Calculated properties

F-covered Ni(111) (1.2 F atoms per nm² on the terrace), etch step *Ni + *F → NiF(g) (the Ni is an adatom, and takes F from the terrace), A = 0.83 nm² per surface cell by RPBE//r2SCAN+rVV10 (remark: not checked against measurements; a higher saddle may lie on the way) => activation energy E_a 0.26 eV, backward barrier from the adsorbed product state 0.52 eV
Si3H8 on NiSi(111) (Ni/Si termination) precovered by 1,4-diisopropyl-1,4-diazabutadiene at 0.6 per nm², 1.54 nm² cell, iPr-dad: 1,4-diisopropyl-1,4-diazabutadiene by rev-vdW-DF2 (remark: this method missed its lab check on clean surfaces; an adsorbed state may be short-lived) => adsorbate binding energy (negative = attractive) -0.65 eV
Si(100)-(2×1) passivated with one H per dimer atom (two per dimer), etch step (*Si)SiBr3 + Br(g) → *Si• + SiBr4(g) (Br• breaking the last Si-Si back bond; once the site has reacted with 2 HBr), A = 1.18 nm² per surface cell by transition-state theory on HSE06-D3(BJ)//r2SCAN+rVV10 (remark: this method missed its lab check on barriers; a barrierless path may exist; its electronic state is in doubt; semilocal DFT tends to lower or remove radicals' barriers; the path was followed in a higher electronic state; without the halogen atom's spin-orbit coupling) => log10 of the rate per empty site in s⁻¹ for gas-phase reactant at 1 Torr crossing the barrier at 25 °C -4.1, log10 of the rate per empty site in s⁻¹ for gas-phase reactant at 1 Torr crossing the barrier at 250 °C -0.7, log10 of the rate per empty site in s⁻¹ for gas-phase reactant at 1 Torr crossing the barrier at 600 °C 1.2
amorphous Si3N4 slab bearing 4.3 NH2 and 4.3 NH per square nanometer of surface, etch step (*N)2(*NH)Si(OH) + H2O(g) → (*N)(*NH)Si(OH)2 + *NH (H2O breaking the Si-N back bond (to *N)), at the silicon atom that originally has one 1.64 Å Si-O bond and 1.71, 1.79 and 1.86 Å Si-N bonds, losing the 1.86 Å bond, 1.16 nm² per cell by transition-state theory on r2SCAN+rVV10 (remark: this method missed its lab check on barriers; a higher saddle may lie on the way; its edge-sharing tetrahedra may be unusually reactive; one patch of a glass that a learned potential made; one site of one small amorphous model; the surface is metastable, as it has a lower form) => log10 reaction rate (s⁻¹ per free site, from gas, 1 Torr, 250 °C) -6.4, log10 reaction rate (s⁻¹ per free site, from gas, 1 Torr, 600 °C) -3.1, log10(k/s⁻¹) for barrier crossing from the adsorbed state at 25 °C -14.2, log10(k/s⁻¹) for barrier crossing from the adsorbed state at 250 °C -3.0, log10(k/s⁻¹) for barrier crossing from the adsorbed state at 600 °C 3.0